DFT results

Within B3LYP-D4/C-PCM, the second intermediate in the aqueous cleavage of the Si-O bond of Si(OH)2F-OH by HF2⁻ with NH4⁺ (3 further explicit waters, etchant at 1 mol/L, its parts already together, associative path; at this point: adduct) is found to have a Si–O_LG distance (LG: leaving group) of 1.828 Å.
Within B3LYP-D4/C-PCM, the second transition state in the aqueous cleavage of the Si-O bond of Si(C(CH3)3)(OH)2-OSiH3 (a cluster model of a low-k film or a silane's monolayer) by water (helped by H3PO4) (3 further explicit waters, etchant at 1 mol/L, associative path; at this point: Si-O breaks and H transfer) (remark: a structure keeps a stray imaginary mode) is found to have a Si–O_LG distance (LG: leaving group) of 2.031 Å and a magnitude of the imaginary wavenumber of 586 1/cm.
Within B3LYP-D4/C-PCM, the first transition state in the aqueous cleavage of the Si-O bond of Si(OSiH3)2(O⁻)-OSiH3 (a cluster model of SiO2 in an alkali) by HF with H3O⁺ (3 further explicit waters, etchant at 1 mol/L, its parts already together, associative path; at this point: Si-F forms and H transfer) is found to have a Si–O_LG distance (LG: leaving group) of 1.633 Å, a magnitude of the imaginary wavenumber of 151 1/cm, a bond-forming Si–F distance of 2.215 Å and an angle between the incoming and leaving groups at the reaction center of 81 degrees.
Within B3LYP-D4/C-PCM, the third intermediate (INT3) in the aqueous hydrolysis of the Si-O bond of Si(OH)3-OSi(OSiH3)3, a cluster model of SiO2 (3 further explicit waters, in pure water, associative path; at this point: adduct) is found to have a Si–O_LG distance (LG: leaving group) of 1.974 Å.
Within B3LYP-D4/C-PCM, the first intermediate in the aqueous cleavage of the Si-O bond of Si(OH)3-OC(O)CH3 (a cluster model of deposited SiO2) by water (helped by H3PO4) (3 further explicit waters, etchant at 1 mol/L, associative path; at this point: adduct) is found to have a Si–O_LG distance (LG: leaving group) of 1.814 Å.
the second transition state in the aqueous cleavage of the Si-O bond of Si(CH3)2(OH)-OSiH3 (a cluster model of a low-k organosilicate) by water (helped by NH3) (3 further explicit waters, etchant at 1 mol/L, associative path; at this point: Si-O breaks) was studied in B3LYP-D4/C-PCM, where its Si–O_LG distance (LG: leaving group) equals 2.208 Å and its magnitude of the imaginary wavenumber equals 128 1/cm.
Within B3LYP-D4/C-PCM, the first transition state in the aqueous cleavage of the Si-O bond of SiH(CH3)2-OSiH3 (a cluster model of a silylated oxide or low-k film) by water (helped by H3PO4) (3 further explicit waters, etchant at 1 mol/L, associative path; at this point: Si-O forms and 2 H transfers) is found to have a Si–O_LG distance (LG: leaving group) of 1.861 Å, a magnitude of the imaginary wavenumber of 444 1/cm, a bond-forming Si–O distance of 2.183 Å and an angle between the incoming and leaving groups at the reaction center of 168 degrees.
Within B3LYP-D4/C-PCM, the second transition state in the aqueous cleavage of the Si-O bond of Si-OH at a corner of the cube Si8O12, whose other corners bear H (a cluster model of SiO2) by water (helped by H3PO4) (3 further explicit waters, etchant at 1 mol/L, associative path; at this point: Si-O breaks) is found to have a Si–O_LG distance (LG: leaving group) of 2.289 Å and a magnitude of the imaginary wavenumber of 121 1/cm.
the intermediate in the aqueous cleavage of the Si-O bond of Si(CH2CH2CF3)(OH)2-OSiH3 (a cluster model of a low-k film or a silane's monolayer) by acid hydrolysis with H3O⁺ (3 further explicit waters, etchant at 1 mol/L, associative path; at this point: adduct) was studied in B3LYP-D4/C-PCM, where its Si–O_LG distance (LG: leaving group) equals 1.965 Å.
the intermediate state in Si-O bond cleavage by H3PO4(aq) in SiO2 modeled as the cluster Si(OSiH3)F2-OSiH3 (1 further explicit water, etchant at 1 mol/L, associative path; at this point: adduct) was studied in B3LYP-D4/C-PCM, where its Si–O_LG distance (LG: leaving group) equals 1.660 Å.
Within ωB97X-D3(BJ), the saddle point for the gas-phase TaH3(CH3O)2 + SiH4 → TaH4(CH3O) + SiH3OCH3 ligand-exchange reaction (singlet PES) is found to have a r(Si–O) for the bond being formed of 1.85 Å and a Mayer bond order between the bond-forming Si and O atoms of 0.58.
Within B3LYP-D4/C-PCM, the second intermediate in the aqueous cleavage of the Si-O bond of Si(OH)3-OGe(OH)3 (a cluster model of SiGe's oxide) by HF with H3PO4 (3 further explicit waters, etchant at 1 mol/L, its parts already together, associative path; at this point: adduct) is found to have a Si–O_LG distance (LG: leaving group) of 1.923 Å, a new Si–F bond length of 1.677 Å and an angle of the new bond relative to the bond to the leaving group of 179 degrees.